DFT results

crystal; space group; case; functional; result
Ru3ZnSi2; P4/mmm; -; r2SCAN meta-GGA; E_form -0.50 eV/atom
Ru3Mo; Pm-3m; -; r2SCAN+rVV10; DOS within ~0.4 eV of E_F 0.884 states/eV per atom
BaB2PbO6; R-3; +3% biaxial strain in the (10-10) plane; r2SCAN meta-GGA; static dielectric constant κ 12.7
InTi2S; R3m; -; GGA-PBEsol; volume per atom 17.2 Å³ per atom